Calculated properties

Calculations on ScAuGe (P6_3mc) with GGA-PBEsol yield a formation enthalpy of -0.80 eV per atom.